PET-MAD-S 1.6 (machine-learned potential) predicts that Li2KRbSe2 (space group P4mm) has a formation energy from the elements of -1.41 eV per atom. HISS predicts that BaSb2O6 (space group Pbam) has a calculated band gap E_g of 3.85 eV. HISS gives HfCo2Si2 (space group I4/mmm) (remark: without LO-TO splitting) an ω_max(Γ) of 542 cm⁻¹. TASK gives wolframite-type scandium orthotantalate (ε = +2% along [100], all other strain components zero) a calculated band gap E_g of 5.09 eV.